[DFT-r2SCAN] AlGaLi₂O₄ in P2/m, monoclinic: modulus of rigidity = 99 GPa, Young modulus = 243 GPa
[DFT-HSE06] CdZn2Be2S5 in C2: theoretical direct band gap = 3.95 eV
[DFT-HSE06] Y3Ga3Ti2O12 in Ia-3d: theoretical band gap = 2.1 eV
[DFT-r2SCAN] rhodium orthophosphate in Pnma, orthorhombic: atomic volume = 11 Å³/atom
[r2SCAN+rVV10] CsLiSn₂ in P6₃/mmc, hexagonal: modulus of rigidity = 8 GPa, Young modulus = 20 GPa
[the study of adsorption in the RPA (on RPBE's orbitals and structures)] Ir₂Mg₂Sc(001) in I4/mmm, tetragonal, sites: 2: E_top − E_other for CO (RPA, most favorable other site) = 0.05 eV
[RPBE] half-Heusler titanium nickel stannide(110): energy of hydrogen adsorption with the revised Perdew–Burke–Ernzerhof (RPBE) functional = -0.73 eV
[r2SCAN+rVV10] GaGeSeSi₄ in P3̄m1, trigonal: atomic volume = 22 Å³/atom